Calculations on a strontium–tantalum defect pair (SrZr–TaZr) in m-zirconium oxide (charge -2, spin 1/2, about C1 symmetry, nucleus: Zr with 7 O at 1.99 to 2.32 Å, 3.92 Å from the atom with the most spin) with PBEsol on HSE06 geometries yield a spin density integrated over the atom's Voronoi cell of 0.051 electrons.
Calculations on a C atom (bonded to 1 N at 1.58 Å and 3 Si at 1.90 to 2.04 Å; bonded to the added N; 1.3 Å into the 4H-SiC from the interface at the Si face (0001) of 4H-SiC) at a Si dangling bond (backed by three C) with N in place of the Si (charge 0; 1.1 Å into the 4H-SiC from the interface at the Si face (0001) of 4H-SiC) in a stack of SiO2 on polar 4H-SiC surfaces with PBEsol ΔSCF on HSE06 geometries (remark: atoms' shifts narrowly missed their lab check; one small model of the interface) yield an EB(C 1s) − ⟨EB⟩(C 1s inside defect-free 4H-SiC) of 1.43 eV, an initial-state contribution to the C 1s core-level shift relative to the mean line position inside defect-free 4H-SiC of 1.52 eV and a screening contribution to the C 1s binding-energy shift, referenced to the average peak position inside the 4H-SiC without the defect of -0.09 eV.